r2SCAN+rVV10 predicts that the band of the umbrella of CH3 bonded to two Ru (mixed with the antisymmetric deformation of CH3 bonded to two Ru; one mode per cell) at the reacting site after the step AlMe3 → AlMe2* + Me* on bare (0001)-oriented Ru (computational cell 1.0 nm² in area) (remark: such values missed their lab check in r2SCAN+rVV10; the product may have lower forms) has an ω_harm of 1336 cm^-1 and a harmonic vibrational frequency upon H-to-D isotopic substitution of 994 cm^-1.

r²SCAN predicts that diffusion of the pair of substitutional S and a vacancy on Al sites along the (112)[1-10] symmetric tilt grain boundary in θ-CuAl2 (remark: not checked against measurements; the defect's lowest form includes an antisite, and might come apart; a path might leave an antisite behind; a lower path may exist) has an Em along [1-10] of 1.47 eV, an Em along [11-1] of 1.47 eV, a lowest-direction migration energy relative to bulk of 0.57 eV and a migration barrier in the easiest direction minus the bulk's, plus the segregation energy of -0.41 eV.

r2SCAN-D4/SMD//B3LYP-D4 gives the aqueous cleavage of the Si-H bond of Si(OSiH3)2(SiH3)-H (a cluster model of silicon's native oxide) by HF with H3O⁺ (explicit solvation by 3 extra waters, 1 molar etchant in preassociated form, associative channel) (remark: this method missed its lab check; the change with temperature is unreliable) a log10 of the pseudo-first-order Eyring rate constant per bond in s⁻¹ at 80 °C and 1 mol/L preassociated etchant of 1.2.

PBE0-D3(BJ)//ωB97X-D3(BJ) predicts that the reactant complex of the gas-phase protolysis WO2Cl2 + CH3C(O)OH → WO2(CH3C(O)O)Cl + HCl (singlet) (remark: not checked against measurements) has a relative enthalpy at 298 K (vs. separated reactants) of -67.4 kJ mol⁻¹.

r2SCAN+rVV10 predicts that the reaction Si-Si + NH3 → Si-NH2 + H-Si of one molecule with one Si-Si bond in SiN:H (Si-rich, amorphous, H content 13 at.%, model Si52N56H16) (at one 2.6 Å bond picked for a low transition state, with the attacked Si bonded to 2 N and 2 Si, and the leaving Si to 1 N and 3 Si at angles of 109°, 112° and 126° to the bond, in the product) (remark: the glass is a bond-switching model) has a Si–Si distance between the attacked center and the leaving atom of 3.34 angstrom, a d(Si–N) between the attacked atom and the N from the molecule of 1.74 angstrom, a N(molecule)–H(transferred) distance of 2.31 angstrom and a Si(leaving)–H(transferred) distance of 1.47 angstrom.

r²SCAN predicts that Mg impurity in W2C (ditungsten carbide) (#162) (chemical potentials bounded by the elemental phases or spontaneous vacancy formation, competing compounds not considered) (remark: this method missed its lab check) has a W-rich equilibrium activation enthalpy of diffusion via V_W, with its most stable site as the zero of energy of 4.54 eV and an equilibrium activation energy for diffusion by the W vacancy mechanism, relative to its most stable site (C-rich limit) of 4.49 eV.

HSE06 ΔSCF on r2SCAN+rVV10 geometries gives an N atom (bonded to 2 C and Si, and to Ga of the surface) of intact adsorbed SiMe3(NMe2) on bare β-Ga2O3(010) (coverage 0.73 per nm²) (remark: its lab check passed, but had no case like this; the surface is metastable, as it has a lower form) an EB(N 1s) (adsorbate-free surface E_vac = 0, calibrated to one experimental line) of 405.67 eV.

binary-encounter-Bethe (BEB) theory on Hartree-Fock orbitals with an ωB97M-V threshold predicts that gaseous AlCl2(hmds) (name: (bis(trimethylsilyl)amido)dichloroaluminium) (remark: not checked against measurements) has a Maxwellian-averaged ionization rate coefficient at an electron temperature of 2 eV of 5.1e-16 m³/s, a Maxwellian-averaged ionization rate coefficient at an electron temperature of 3 eV of 4.9e-15 m³/s, a Maxwellian-averaged ionization rate coefficient at an electron temperature of 5 eV of 3.7e-14 m³/s and a Maxwellian-averaged ionization rate coefficient at an electron temperature of 10 eV of 2.1e-13 m³/s.